compound  space group  case  method  remark  result  measured
FeNb2TaZr2  C2/m  -  GGA-PBEsol  -  N(E) within ~0.4 eV of E_F 0.905 states/eV per atom; mixing enthalpy with respect to R-3m Zr2Nb3Fe and R-3m Zr2Ta3Fe 0.363 meV atom⁻¹  -
ordered HfSe1.5Te0.5  P2/m  Te(Se)^{0} defect (site 3 of 3), 24-atom simulation cell, with respect to the elemental phases  r2SCAN+D3(BJ)+SOC  doubtful: it includes the strain energy of another functional's geometry  defect formation enthalpy ΔH_f 0.91 eV  -
CrHf2N3  Immm  -  HSE  -  N(E) within ~0.2 eV of E_F 0.172 states/eV per atom; spin polarization P close to the Fermi level -11.69 %; largest single-site spin moment (m_max) 2.968 μ_B  -
Cu2NiCo4  R-3m  -  EAM (force field)  -  single-crystal elastic constant C44 55.46 GPa; Poisson's ratio (Voigt–Reuss–Hill average) 0.317; polycrystalline longitudinal elastic wave velocity v_l 5.225 km s⁻¹; transverse sound velocity v_t of the polycrystalline aggregate 2.706 km s⁻¹; elastic Debye temperature θ_D 402.0 K  -
Al2YbSi2  P-3m1  -  r²SCAN  doubtful: the average over energy may be far from the value at the Fermi level itself, and can even change the other way  N(E) within ~0.4 eV of E_F 2.594 states/eV per atom  -
GaIn2P2As  Cm  -  AM05  -  theoretical maximum gap around the Fermi energy 0.514 eV; theoretical energy gap between occupied and unoccupied states 0.514 eV  -
Ga(110) slab  Cmcm  film 10.5 angstroms in thickness  DFT-LDA  doubtful: it includes the strain energy of another functional's geometry  E_surf 0.67 J m⁻²  Ga (Cmce): mean surface energy = 0.767 J/m² (283 to 293 K)
AlGaMgO4  Cm  V(O)^{0} defect (site 3 of 6), 28 atoms/cell  vdW-DF-cx  -  theoretical maximum gap around the Fermi energy 2.385 eV; theoretical energy gap between occupied and unoccupied states 2.385 eV  -